Calculated properties

At the r2SCAN meta-GGA level, NaCuZrTe2S (C2/m) shows a plasma frequency of 0.80 eV, a rms Fermi velocity of 2.30 ×10⁵ m/s, a resistivity times mean free path of 213 ×10⁻¹⁶ Ω m², a lowest plasma frequency of 0.19 eV, a highest plasma frequency of 1.31 eV and a resistivity times mean free path along best axis of 81.8 ×10⁻¹⁶ Ω m².
At the r2SCAN meta-GGA level, caesium phosphate (Pnma) shows a calculated band gap of 4.26 eV.
According to r²SCAN+rVV10, TiSeS (P2₁/m) has a reflectance (450 nm) of 25 %, a reflectance (550 nm) of 39 %, a reflectance (633 nm) of 50 % and a reflectance (650 nm) of 50 %.
According to r2SCAN meta-GGA, CuMnSnS₄ (Imma) has a states at the Fermi level per eV per atom of its element (Cu 3d) of 0.22, a states at the Fermi level per eV per atom of its element (Mn 3d) of 0.49, a states at the Fermi level per eV per atom of its element (Sn 5s) of 0.020, a states at the Fermi level per eV per atom of its element (Sn 5p) of 0.019 and a states at the Fermi level per eV per atom of its element (S 3p) of 0.29.